Relaxed structures from a DFT study of Ru (Fm-3m); in shear on (001) along [110]

They can include metastable forms, forms that only their symmetry keeps from distorting, and reference structures, such as a clean host or a free molecule. Many lattices were held, and may come from another functional.

The crystal (Ru), relaxed in r2SCAN with its shear strain held at 1.4% and its other strains free:
{"group": "C2/m", "cell": {"a": 4.606, "b": 2.676, "c": 2.676, "beta": 124.72}, "sites": [["Ru", "2a", 0, 0, 0]]}

The crystal (Ru), relaxed in r2SCAN with its shear strain held at 3.5% and its other strains free:
{"group": "C2/m", "cell": {"a": 4.565, "b": 2.676, "c": 2.675, "beta": 123.84}, "sites": [["Ru", "2a", 0, 0, 0]]}

The crystal (Ru), relaxed in r2SCAN with its shear strain held at 7% and its other strains free:
{"group": "C2/m", "cell": {"a": 4.51, "b": 2.673, "c": 2.671, "beta": 122.24}, "sites": [["Ru", "2a", 0, 0, 0]]}

The crystal (Ru), relaxed in r2SCAN with its shear strain held at 10.5% and its other strains free:
{"group": "C2/m", "cell": {"a": 4.471, "b": 2.668, "c": 2.663, "beta": 120.45}, "sites": [["Ru", "2a", 0, 0, 0]]}

The crystal (Ru), relaxed in r2SCAN with its shear strain held at 14% and its other strains free:
{"group": "C2/m", "cell": {"a": 4.439, "b": 2.664, "c": 2.656, "beta": 118.61}, "sites": [["Ru", "2a", 0, 0, 0]]}

The crystal (Ru), relaxed in r2SCAN with its shear strain held at 17.5% and its other strains free:
{"group": "C2/m", "cell": {"a": 4.42, "b": 2.66, "c": 2.648, "beta": 116.69}, "sites": [["Ru", "2a", 0, 0, 0]]}

The crystal (Ru), relaxed in r2SCAN with its shear strain held at 24.5% and its other strains free:
{"group": "C2/m", "cell": {"a": 4.414, "b": 2.651, "c": 2.626, "beta": 112.64}, "sites": [["Ru", "2a", 0, 0, 0]]}

The crystal (Ru), relaxed in r2SCAN with its shear strain held at 21% and its other strains free:
{"group": "C2/m", "cell": {"a": 4.411, "b": 2.655, "c": 2.638, "beta": 114.7}, "sites": [["Ru", "2a", 0, 0, 0]]}

The crystal (Ru), relaxed in PBEsol with its shear strain held at 1.4% and its other strains free:
{"group": "C2/m", "cell": {"a": 4.587, "b": 2.665, "c": 2.665, "beta": 124.72}, "sites": [["Ru", "2a", 0, 0, 0]]}

The crystal (Ru), relaxed in PBEsol with its shear strain held at 3.5% and its other strains free:
{"group": "C2/m", "cell": {"a": 4.546, "b": 2.665, "c": 2.664, "beta": 123.84}, "sites": [["Ru", "2a", 0, 0, 0]]}

The crystal (Ru), relaxed in PBEsol with its shear strain held at 7% and its other strains free:
{"group": "C2/m", "cell": {"a": 4.492, "b": 2.661, "c": 2.659, "beta": 122.23}, "sites": [["Ru", "2a", 0, 0, 0]]}

The crystal (Ru), relaxed in PBEsol with its shear strain held at 10.5% and its other strains free:
{"group": "C2/m", "cell": {"a": 4.452, "b": 2.657, "c": 2.651, "beta": 120.44}, "sites": [["Ru", "2a", 0, 0, 0]]}

The crystal (Ru), relaxed in PBEsol with its shear strain held at 14% and its other strains free:
{"group": "C2/m", "cell": {"a": 4.42, "b": 2.654, "c": 2.644, "beta": 118.61}, "sites": [["Ru", "2a", 0, 0, 0]]}

The crystal (Ru), relaxed in PBEsol with its shear strain held at 17.5% and its other strains free:
{"group": "C2/m", "cell": {"a": 4.401, "b": 2.649, "c": 2.636, "beta": 116.69}, "sites": [["Ru", "2a", 0, 0, 0]]}

The crystal (Ru), relaxed in PBEsol with its shear strain held at 24.5% and its other strains free:
{"group": "C2/m", "cell": {"a": 4.394, "b": 2.639, "c": 2.613, "beta": 112.61}, "sites": [["Ru", "2a", 0, 0, 0]]}

The crystal (Ru), relaxed in PBEsol with its shear strain held at 21% and its other strains free:
{"group": "C2/m", "cell": {"a": 4.391, "b": 2.645, "c": 2.626, "beta": 114.69}, "sites": [["Ru", "2a", 0, 0, 0]]}

The crystal (Ru), relaxed in RPBE with its shear strain held at 1.4% and its other strains free:
{"group": "C2/m", "cell": {"a": 4.659, "b": 2.707, "c": 2.707, "beta": 124.72}, "sites": [["Ru", "2a", 0, 0, 0]]}

The crystal (Ru), relaxed in RPBE with its shear strain held at 3.5% and its other strains free:
{"group": "C2/m", "cell": {"a": 4.619, "b": 2.707, "c": 2.706, "beta": 123.84}, "sites": [["Ru", "2a", 0, 0, 0]]}

The crystal (Ru), relaxed in RPBE with its shear strain held at 7% and its other strains free:
{"group": "C2/m", "cell": {"a": 4.563, "b": 2.704, "c": 2.702, "beta": 122.24}, "sites": [["Ru", "2a", 0, 0, 0]]}

The crystal (Ru), relaxed in RPBE with its shear strain held at 10.5% and its other strains free:
{"group": "C2/m", "cell": {"a": 4.523, "b": 2.699, "c": 2.695, "beta": 120.47}, "sites": [["Ru", "2a", 0, 0, 0]]}

The crystal (Ru), relaxed in RPBE with its shear strain held at 14% and its other strains free:
{"group": "C2/m", "cell": {"a": 4.491, "b": 2.696, "c": 2.688, "beta": 118.63}, "sites": [["Ru", "2a", 0, 0, 0]]}

The crystal (Ru), relaxed in RPBE with its shear strain held at 17.5% and its other strains free:
{"group": "C2/m", "cell": {"a": 4.472, "b": 2.692, "c": 2.68, "beta": 116.71}, "sites": [["Ru", "2a", 0, 0, 0]]}

The crystal (Ru), relaxed in RPBE with its shear strain held at 24.5% and its other strains free:
{"group": "C2/m", "cell": {"a": 4.466, "b": 2.682, "c": 2.66, "beta": 112.68}, "sites": [["Ru", "2a", 0, 0, 0]]}

The crystal (Ru), relaxed in RPBE with its shear strain held at 21% and its other strains free:
{"group": "C2/m", "cell": {"a": 4.463, "b": 2.687, "c": 2.671, "beta": 114.73}, "sites": [["Ru", "2a", 0, 0, 0]]}
